Simulation summary

| Formula | Space group | Case | Method | Remark | Result |
|---|---|---|---|---|---|
| monoclinic HfO2 | P21/c | C on O's site next to Sc on Hf's site, in its lowest form at each charge | DFT-r2SCAN | the supercell may bias an open shell's anisotropy; not checked against measurements | change in formation energy per unit tensile biaxial strain in the (001) plane for charge state +2 with the Fermi level at the valence band maximum -45 meV/%; first derivative of the defect formation energy with respect to tensile strain, [100] uniaxial stress, q = +2, Fermi level pinned at the top of the valence band 25 meV/% |
| α-aluminum(III) oxide | - | copper-magnesium pair (Cu(i)–Mg(Al)), charge-state-specific ground-state geometry | DFT-r2SCAN | the supercell may bias an open shell's anisotropy; not checked against measurements | change in formation energy per unit tensile biaxial strain in the (001) plane for charge state +1 with the Fermi level at the valence band maximum -103 meV/%; dE_f/dε for uniaxial stress ∥ [100] (ε > 0 in tension, q = +1, EF = E_VBM, min. over orientations) -55 meV/%; strain coefficient of the formation energy (tension positive) for uniaxial loading along [100] with free lateral relaxation, most positive over orientations, charge +1, Fermi level at EV -7 meV/% |
| magnesium monoxide (MgO) | - | titanium-fluorine pair (Ti(Mg)–F(O)), charge-state-specific ground-state geometry | DFT-HSE06 | the supercell may bias an open shell's anisotropy; not checked against measurements | lower bound over defect orientations of the formation energy change per unit tensile biaxial strain in the (001) plane, defect charge 0 -156 meV/%; largest (most positive or least negative) strain derivative of the formation energy among defect orientations, (001) biaxial tension, q = 0 -98 meV/%; strain sensitivity of the defect formation energy under [110] uniaxial tensile stress, signed minimum over orientations (q = 0) -85 meV/%; maximum ∂E_form/∂ε over orientations, uniaxial tension along [110] with lateral relaxation, charge state 0 -20 meV/% |
| beta-gallium sesquioxide | No. 12 | silicon-magnesium pair (Si(Ga)–Mg(Ga)), charge-state-specific ground-state geometry | DD-r²SCAN | the supercell may bias an open shell's anisotropy; not checked against measurements | change in formation energy per unit tensile biaxial strain in the (001) plane for charge state +1 with the Fermi level at the valence band maximum 5 meV/%; first derivative of the defect formation energy with respect to tensile strain, [100] uniaxial stress, q = +1, Fermi level pinned at the top of the valence band -8 meV/% |
| alpha-quartz SiO2 | P3221 | C on O's site next to C on O's site, in its lowest form at each charge | DD-r²SCAN | the supercell may bias an open shell's anisotropy; depends on the cell's size; not checked against measurements | change in formation energy per unit tensile biaxial strain in the (001) plane for charge state -1 with the Fermi level at the valence band maximum 43 meV/%; dE_f/dε for uniaxial stress ∥ [100] (ε > 0 in tension, q = -1, EF = E_VBM, min. over orientations) -51 meV/%; strain coefficient of the formation energy (tension positive) for uniaxial loading along [100] with free lateral relaxation, most positive over orientations, charge -1, Fermi level at EV 77 meV/% |